DFT results

gas-phase dissociative ionization e⁻ + MoO2(NEt2) → MoO(NEt2)⁺ (rearranged) + O + 2 e⁻
functional: B2GP-PLYP-D3(BJ)//ωB97X-D3(BJ)
remark: not checked against measurements
thermochemical threshold Eth(0 K): 13.47 eV

the gas-phase dissociative ionization e⁻ + WOCl4(NCMe) → WOCl3(NCMe)⁺ + Cl + 2 e⁻, NCMe: acetonitrile
functional: B2GP-PLYP-D3(BJ)//ωB97X-D3(BJ)
remark: not checked against measurements
thermochemical threshold Eth(0 K): 10.01 eV